Computed values

r2SCAN run on Ag7Au3In2 in Cmmm finished: mean net atomic charge of Ag from Bader analysis = 0.02 e, mean net atomic charge of Au from Bader analysis = -0.43 e, mean net atomic charge of In from Bader analysis = 0.56 e
r2SCAN run on MgTi2Ni3 in P4/mmm (remark: With all its spins parallel, the crystal lies 16 meV per spin above this order in r2SCAN, which is far less than in the model. So its spins don't follow the model, and none of these values can be relied on) finished: Curie–Weiss temperature = -150 K
r2SCAN run on NbAu8Al2 in C2/m finished: Fermi-level DOS projected onto Nb 4d orbitals (per eV per Nb atom) = 1.40, Fermi-level DOS projected onto Au 5d orbitals (per eV per Au atom) = 0.10, Fermi-level DOS projected onto Al 3p orbitals (per eV per Al atom) = 0.32
r2SCAN+U run on ZnVF6 in P-1 finished: elastic modulus c24 = 21.5 GPa, elastic modulus c25 = -2.7 GPa, elastic modulus c26 = 3.4 GPa, elastic modulus c34 = 2.0 GPa, elastic modulus c35 = 0.2 GPa, elastic modulus c36 = -1.4 GPa